DFT results

Ti2ZrMoS8 (space group P2/m) by r2SCAN+rVV10 (remark: doubtful) -> ΔHf -1.4 eV atom⁻¹
ScZrNO2 (space group Imma) by DFT (r2SCAN) -> direction-averaged hole mass mh (harmonic mean) 0.359 m_0, median energy of optical transitions 5.210 eV
ordered Ta0.5Nb0.5W (space group Pmmm), +3% isotropic strain within the (001) plane by rSCAN -> density of electronic states g(E) within roughly 0.2 eV on either side of the Fermi level 0.677 states/eV per atom, avg. Fermi velocity vF 6.665 10⁵ m/s
TiMoAs2 (space group Pmc21), +2% uniaxial deformation along [001] by SOGGA -> volume per atom 16 Å^3/atom
CaCN2 (space group P63/mmc) by DFT (r2SCAN) -> incompressibility 76 GPa
Cu5AgSe (space group P4/mmm) by hybrid DFT (HSE06) -> ΔHf 0.0 eV atom⁻¹
zinc-blende InSb (space group F-43m), +0.8% biaxial strain in the (110) plane by TPSS -> calculated VBM–CBM gap 0.0 eV; vs experiment: unstrained InSb (F-43m): band gap 0.17 eV (298 K, direct)
BSe (space group R-3m) by HSE06+D3 -> volume per atom 16 Å^3/atom